* tetragonal W₄Ta₅ (space group I4/mmm, no. 139), slab: large: r²SCAN r²SCAN ΔE_ads(H) -1.059 eV
* MnP-type ruthenium monophosphide: r²SCAN shear modulus μ 101 GPa, Young modulus 261 GPa
* tetragonal Mg₂SeS (space group P4̄m2, no. 115): HSE06 theoretical energy band gap 3.9 eV
* tetragonal Bi₁₆Au₁₂CeLa₁₁ (space group P4̄, no. 81): HSEsol E_form -1.0 eV atom⁻¹